Simulation summary

Crystal & Space group & Case & Theory & Remark & Result \\
\hline
product complex of the gas-phase reaction Mo((CH3)3CN)2(N(CH3)2)2 + SiH3OH → Mo((CH3)3CN)2(N(CH3)2)(OSiH3) + HN(CH3)2 & - & singlet; second reactant: a molecular model of a lone silanol, in its smallest model; surface modeled: silica & ωB97X-D3(BJ) & - & Mo-N distance (bond that the reaction breaks) 2.54 Å; Mo-N Mayer bond order (bond that the reaction breaks) 0.31; H-O distance (bond that the reaction breaks) 2.14 Å; H-O Mayer bond order (bond that the reaction breaks) 0.00; Mo-O distance (bond that the reaction forms) 1.98 Å; Mo-O Mayer bond order (bond that the reaction forms) 0.64 \\
alpha-alumina & R$\bar{3}$c, rhombohedral & pair made of a substitutional Ga impurity at the Al site and a substitutional Si impurity at the Al site, energetically preferred configuration in each charge state & DD-r2SCAN & not checked against measurements & relaxation volume (charge +1, Fermi level at the valence band top) 0.1 Å³; relaxation volume (charge +1, Fermi level at the conduction band bottom) 8.2 Å³; slope of the formation energy with tensile biaxial strain in the (001) plane (charge +1, Fermi level at the valence band top) 79 meV/%; slope of the formation energy with tensile strain under uniaxial stress along [100] (charge +1, Fermi level at the valence band top, minimum over orientations) 25 meV/%; slope of the formation energy with tensile strain under uniaxial stress along [100] (charge +1, Fermi level at the valence band top, maximum over orientations) 32 meV/% \\
bixbyite indium oxide & Ia$\bar{3}$, cubic & pair made of a substitutional Al impurity at the In site and a substitutional Mo impurity at the In site, charge +1, spin 1, on the In site with 6 O at a mean 2.18 Å and the In site with 6 O at a mean 2.19 Å, about C1 symmetry & r2SCAN on HSE06 geometries & - & net spin on all the Al atoms 0.01 electrons; net spin on all the In atoms 0.07 electrons; net spin on all the Mo atoms 1.60 electrons; net spin on all the O atoms 0.33 electrons \\
IrH(PF$_3$)$_4$ on Si-terminated IrSi(011) (cell axes b < a < c) pre-covered with 5.1 Cl/nm² & - & simulation cell of 1.57 nm² in the surface plane & r2SCAN+rVV10//rev-vdW-DF2 & a rough estimate, and no saddle; the path's top lies elsewhere & energy to press the molecule through the layer, relative to the gas 0.34 eV \\